| Crystal | Space group | Case | Functional | 900 K Seebeck coefficient when doped to 1e+18 carriers per cubic centimeter [μV K⁻¹] | 900 K Seebeck coefficient when doped to 1e+19 carriers per cubic centimeter [μV K⁻¹] | 900 K Seebeck coefficient when doped to 1e+20 carriers per cubic centimeter [μV K⁻¹] | 900 K Seebeck coefficient when doped to 1e+21 carriers per cubic centimeter [μV K⁻¹] |
|---|---|---|---|---|---|---|---|
| trigonal zinc sulfide | #156 | p-type conduction | HSE06+SOC | 725 | 527 | 332 | 154 |